According to GGA-PBEsol, the band of the bend of OH bonded to two Hf (the higher in wavenumber of 2 such; 3 modes per cell) at the reacting site before the step O-H* + TaCl5 → O-TaCl4* + HCl on hydroxylated m-HfO<sub>2</sub>(-111) (2.3 terminal OH and 2.3 μ-OH per nm²) (slab model with a cell area of 1.3 nm²) (remark: not checked against measurements) has an IR intensity per cell from the dynamic dipole normal to the surface of 1.4 km/mol. According to r²SCAN, an Al-on-N antisite in wurtzite AlN in P6<sub>3</sub>mc (total spin moment of 3 μB in the +1 charge state and 2 μB in the 0 charge state) (remark: the carrier changes its orbital on the way; from an extrapolated curve; such barriers missed their lab check, and real ones can be far lower) has a classical electron capture barrier at charge +1 from the configuration coordinate diagram of 0.49 eV. According to harmonic transition-state theory on RPBE//rev-vdW-DF2, the surface reaction CH<sub>2</sub>CHCH* → CHCHCH* + H* on nickel-terminated δ-Ni<sub>2</sub>Si(100) (axes b < a < c) precovered with 15.3 silicon atoms/nm² (periodic surface cell of 1.05 square nanometres) (remark: the surface itself rearranges) has a lg(k<sub>fwd</sub>/s⁻¹) at 200 °C of -0.5, a lg(k<sub>fwd</sub>/s⁻¹) at 300 °C of 2.1 and a lg(k<sub>fwd</sub>/s⁻¹) at 400 °C of 3.9. According to RPBE, a single Ni atom adsorbed on Mo(110) at a biaxial strain of −3% (remark: not checked against measurements) has a minimum activation energy for surface diffusion by hopping of 0.384 eV. According to rev-vdW-DF2, an Al/Cu-terminated θ-CuAl<sub>2</sub>(101) slab with adsorbed Al(CH<sub>3</sub>) (periodic surface cell of 1.41 square nanometres) (remark: not checked against measurements; lies above a mixture of thinner and denser layers in rev-vdW-DF2) has an average formation energy per adsorbate with respect to solid Al, CH<sub>4</sub> gas and H<sub>2</sub> gas, 2.8 adsorbates/nm² of 0.16 eV. According to r²SCAN+rVV10, a V_S–N complex near the a-SiO<sub>2</sub>/1L-MoS<sub>2</sub> interface (1.5 Å from interface 1, on the MoS<sub>2</sub> monolayer side) (remark: one site in one model; not checked against measurements) has an energy released on binding a free N atom, with the defect in charge state 0 both before and after of 5.88 eV, a binding energy relative to a free N atom, positive if bound, Fermi level at the valence-band top of 1L MoS<sub>2</sub> of 5.88 eV and an E<sub>bind</sub> (free N atom reference, >0 = bound), E<sub>F</sub> at midgap of single-layer MoS<sub>2</sub> of 6.11 eV. According to r²SCAN ΔSCF on r²SCAN+rVV10 geometries, a C atom (in C2H6Al; bonded to 3 H and Al; one of 2 alike) of the adsorbed product of the step O-H* + AlMe3 → O-AlMe2* + CH4 on hydroxyl-covered hexagonal La<sub>2</sub>O<sub>3</sub>(0001) bearing 10.0 OH groups per square nanometer (at a coverage of 0.83/nm²) (remark: its lab check passed, but had no case like this; one of several forms of this termination; the surface is metastable, as it has a lower form; the product may have lower forms; a little less sure, as it converged slowly) has a C 1s core ionization energy (relative to the vacuum level of the surface with no adsorbate, calibrated using one experimental peak) of 287.24 eV. According to ωB97M-V//ωB97X-D3(BJ), the silyl-transfer reaction IrCl₃ + SiHCl₃ → Ir(SiCl₃)Cl₂ + HCl in the gas phase (remark: not checked against measurements; strong spin-orbit coupling is left out) has an enthalpy of activation at 298 K (triplet pathway, from separated reactants) of -40.9 kJ mol⁻¹. According to PBE0-D3(BJ)//ωB97X-D3(BJ), the gas-phase oxidative addition Rh(C2H4)(acac) + HBr → RhH(C2H4)(acac)Br (acac: acetylacetonate) (remark: the same calculation in ωB97M-V missed its lab check on transition metals' reaction enthalpies) has a ΔH<sub>r</sub>(T = 298 K) of -140.0 kJ mol⁻¹. At the r²SCAN level, interstitial H in ZnTe in F-43m (charge +1, C3v symmetry) shows a d(H–Te) at the defect (64-atom host supercell, 1 k-point) of 1.681 Å and a net μ<sub>spin</sub> of 0 Bohr magnetons. According to ωB97M-V/SMD//B3LYP-D4, the third transition state in the aqueous cleavage of the Si-Si bond of SiF3-SiH2PH2 (a cluster model of phosphorus-doped silicon) by F⁻ (3 further explicit waters, etchant at 1 mol/L, associative path; at this point: Si-Si breaks and 2 H transfers) has a Si–Si(leaving group) Wiberg bond index of 0.12, an IAO partial charge of the central Si of 2.03 e and an IAO atomic charge on the departing Si atom of -0.20 e. According to HISS, an O vacancy with 2 N in place of 2 O beside it near the interface of amorphous HfO2 on monolayer WS2 (z = 1.1 Å into amorphous HfO<sub>2</sub>, with z = 0 at interface 1) (remark: one site in one model; involves a charge at which two N have bonded as N2 or its anion; the defect moves or rebonds away from this site; includes a wider rearrangement of the stack; the same calculation in HSE06 missed its lab check) has a (+6/+5) charge transition level above the VBM of monolayer WS<sub>2</sub> of 1.11 eV and a (+5/0) charge transition level above the VBM of monolayer WS<sub>2</sub> of 1.52 eV. At the PBE0-D3(BJ) on a saddle from the learned potential OrbMol-v2 level, the gas-phase oxidative addition TaHCp2 + SiH4 → TaH2(SiH3)Cp2 (remark: not checked against measurements; DFT didn't confirm this saddle; strong spin-orbit coupling is left out) shows a triplet-path energy of transition state 2 of 2 relative to the isolated reactants (electronic, no ZPE) of 73.2 kJ mol⁻¹. According to HSE06 on r²SCAN+rVV10 geometries, polar orthorhombic (Pca21) HfO<sub>2</sub> with La on 12.5% of the cation sites and compensating vacancies on 3.12% of the O sites ((001) film, ε<sub>xx</sub> = ε<sub>yy</sub> = 0%, single SQS cell (Hf<sub>28</sub>La<sub>4</sub>O<sub>62</sub>), lowest unconstrained switching pathway found, 32 f.u. switched) (remark: not checked against measurements) has a ΔE<sub>sw</sub> (switching barrier) of 77.4 meV per formula unit. According to RPBE//rev-vdW-DF2, CH<sub>3</sub>N(CH<sub>2</sub>)CH<sub>2</sub> adsorbed on Al/Cu-terminated η2-CuAl (001) (b < c < a axis convention) (remark: the same calculation in rev-vdW-DF2 missed its lab check) has a formation energy taking CH<sub>4</sub>(g), NH<sub>3</sub>(g) and H<sub>2</sub>(g) as reference states of 3.20 eV. According to harmonic transition-state theory on RPBE//rev-vdW-DF2, the reaction SiH2I2* → SiH2I* + I* on Si-terminated C54-TiSi2(111) precovered with 15.4 F per nm² (1.36 nm² cell) (remark: the layer has a lower arrangement that the search missed; the surface itself rearranges; counts from the reactant's rearranged layer; the top may be too high, as its layer is in a higher form than the reactant's; may include a further rebuilding of the surface) has a log10 of the reactive sticking probability at 300 °C, assuming no blocking by the layer of -33.3. According to rev-vdW-DF2, the reaction Ru(C2H5)Cp(CO)2* → Ru(C2H5)Cp(CO)* + CO* on Ru(10-15) precovered with 4.1 C2H5 per nm² (periodic surface cell of 1.69 square nanometres) has a Ru-C bond length in the transition state (breaking bond) of 3.09 Å, a magnitude of the TS imaginary frequency with the slab atoms held fixed of 50 cm^-1, a net QTAIM charge on the adsorbate in the transition state of -0.95 e and a ΔE<sub>ZPE</sub>‡ for the forward reaction of -0.02 eV. According to PBEsol on r²SCAN geometries, interstitial W in organosilicate glass (SiCOH) with a CH3/Si ratio of 2/3 (average of the lowest-energy sites of the cells) (remark: not checked against measurements; the glass is a bond-switching model) has a (+2/+1) CTL above the VBM of 1.20 eV. According to RPBE//rev-vdW-DF2, the reaction Si2H6* → SiH3SiH2* + H* on Si-terminated MnP-type RhSi(011) (axes b < a < c) precovered with 4.4 CH2CHCH2 per nm² (periodic surface cell of 1.58 square nanometres) (remark: the barrier may be too high, as the path starts above the reactants' lowest state; the layer rearranges into a higher form than its reference, and a lower one may exist; the saddle is mainly another motion than the bond's breaking) has a transition-state energy referenced to the vapor-phase reactant of 2.39 eV. At the GGA-PBEsol level, Ar-segregated Mo(001)/TiN(001) coincidence interface (0.79 nm² of interface per solute atom, surface cell ratio 8:9, relative rotation 45°, residual TiN strain -0.7% / -0.7%) (remark: the same calculation in r2SCAN missed its lab check; an idealized interface, with no sites tried inside the TiN; a lower, rearranged form isn't counted) shows a Rice-Wang change in cleavage work per impurity atom (negative when embrittling), impurity left on the TiN side of the cleaved interface of -4.58 eV. At the LAK on r²SCAN geometries level, a Ga atom (bonded to 5 O; 2.58 Å from the defect) at interstitial H (charge -1; as a hydroxyl; nearest metals Ga at 2.4 Å, Ga at 2.6 Å, Ga at 2.8 Å, Ga at 2.9 Å and Ga at 3.1 Å) in amorphous Ga-Zn oxide (Ga:Zn = 2:1) (remark: such values missed their lab check; a learned potential made the glass; metals trap two of the electrons) shows a C_Q(⁷¹Ga) of -16.8 MHz. According to r²SCAN+rVV10 on rescaled rev-vdW-DF2 geometries, an isolated Pd impurity on an outermost-layer site of the (0001) surface of ferromagnetic Co (remark: the same calculation in rev-vdW-DF2 missed its lab check on pure metals) has an E<sub>sub</sub> (Pd from Pd(s), Co to FM Co(s)) of -0.30 eV and a seg. energy (ref. like site at depth 4.0 Å, negative favors this site) of -0.66 eV. At the r²SCAN molecular dynamics level, one impact of a neutral 5 eV H atom on free monolayer of h-BN (polar angle 0°, impact parameter 0.71 Å relative to the outermost B and 0.73 Å relative to the outermost N, 0 K, depth referenced to the highest host atom (negative above)) (remark: one trajectory, not a mean) shows a projectile depth at 0.3 fs of -2.76 Å, a projectile depth at 2.3 fs of -2.13 Å, a projectile depth at 4.4 fs of -1.50 Å, a projectile depth at 6.7 fs of -0.88 Å, a projectile depth at 8.5 fs of -0.63 Å and a projectile depth at 11.5 fs of -0.99 Å. At the r²SCAN level, ZnO (space group P6_3mc) doped with 5.9×10²⁰ cm⁻³ of Sr replacing 1.39% of the Zn atoms (periodic charge-neutral doping, pristine r2SCAN lattice constants, SOC not included) (remark: not checked against measurements) shows a free-carrier-to-dopant ratio n<sub>free</sub>/N<sub>dop</sub> (carriers in host bands) of 0.00. According to r²SCAN+rVV10, polar orthorhombic (Pca21) ZrO2 with Sc on 12.5% of the cation sites and compensating vacancies on 3.12% of the O sites ((111) film at 0% biaxial strain, one quasi-random Zr28Sc4O62 cell, uniform polarization reversal through the tetragonal structure) (remark: the polar phase is strongly distorted) has a mean displacement of the anion sublattice relative to the cation sublattice of 0.435 Å and an average dynamical charge per anion along the switching path of -1.98 e. According to LAK on r²SCAN geometries, the F-43m phase of ZnTe with I-for-Te substitution at 6.25% of the Te positions (doping level 1.1×10²¹ cm⁻³) (without spin-orbit coupling, r2SCAN+rVV10 cell size and shape kept as before doping, periodically spaced neutral dopants) (remark: the same calculation in HSE06 missed its lab check; the sampled k-points may miss some valleys) has a Fermi level position above the VBM of 2.722 eV, an increase in the optical gap ΔE<sub>g</sub>,opt of 0.652 eV, an electron Drude effective mass of 0.300 m₀ and an unscreened plasma frequency of 2.26 eV. At the optB88-vdW//rev-vdW-DF2 level, the reaction Ni(EtCp)2* + O* → Ni(EtCp)* + cyclo[C(CH2CH3)(O)CHCHCHCH]* on Ni(111) (remark: this method puts whole depositions too far uphill) shows a ΔE<sub>rxn</sub> (species adsorbed separately) of -0.77 eV. At the CCSD(T)//ωB97X-D3(BJ) level, the gas-phase dissociative electron attachment e⁻ + AlCl2(NHtBu) → AlCl(NHtBu)⁻ + Cl (remark: not checked against measurements) shows a thermodynamic threshold (T = 0 K) of 3.32 eV. At the RPBE//rev-vdW-DF2 level, the transfer of one phosphorus atom from adsorbed MoP(PF<sub>3</sub>) to the Mo/N-terminated β-Mo<sub>2</sub>N(001) surface to leave adsorbed Mo(PF<sub>3</sub>) (remark: the saddle has no imaginary mode on a rigid slab; the barrier may be too low, as DFT didn't follow the whole path) shows a barrier height from the adsorbed reactant to the transition state of 0.68 eV. At the HSE06 on r²SCAN geometries level, an H on metal at an O vacancy holding one H (charge -1; with two electrons trapped on metals) in a-InGaZnO<sub>4</sub> (cooling rate 3 K/ps) (remark: such values missed their lab check, which had only other elements; a learned potential made the glass; some sites may ionize in a larger cell; some sites include a lasting rearrangement of the glass; most sites are probably less stable than at charge +1) shows a ²H quadrupole coupling e²qQ/h (C_Q), average magnitude over 29 sites of 0.063 MHz, a lowest absolute value of C_Q(²H) across 29 sites of 0.031 MHz, a largest absolute ²H quadrupole coupling constant C_Q among 29 sites of 0.105 MHz, a standard deviation (1σ) of the magnitude of the ²H quadrupolar coupling constant C_Q over 29 sites of 0.017 MHz, a ⟨abs(C_Q)⟩ of ²H over 4 sites bonded to 1 Ga of 0.086 MHz and a magnitude of the ²H quadrupole coupling constant C_Q (e²qQ/h), mean of 5 sites bonded to 1 Ga and 1 Zn of 0.077 MHz. According to ωB97M-V/C-PCM//B3LYP-D4, the aqueous cleavage of the Ge-Si bond of Ge(OH)3-SiH3 (a cluster model of SiGe) by HF2⁻ with NH4⁺ (3 further explicit waters, etchant at 1 mol/L, its parts already together, an alternative to the lowest path found, associative path) (remark: this method missed its lab check; ωB97M-V's barriers for Ge and SiGe are far above those from measured etch rates) has a ΔG‡ at 25 °C (maximum rise in G from the reactants or any prior minimum) of 169.7 kJ mol⁻¹. According to HSE, a Si DB backed by three Si atoms near the Si(001)/HfSiO<sub>4</sub> interface (0.5 Å into the Si from interface 2, the lower (001) face of Si against HfSiO4, total charge 0, reaction: Si• + H2O → Si-OH + H) (remark: one path at one site in one model; the released atom ends up bonded, not free; an end point may not be fully relaxed; more than one step, with one saddle converged; not checked against measurements) has a saddle-point energy relative to the neutral dangling bond and H<sub>2</sub>O at infinite separation of 0.92 eV.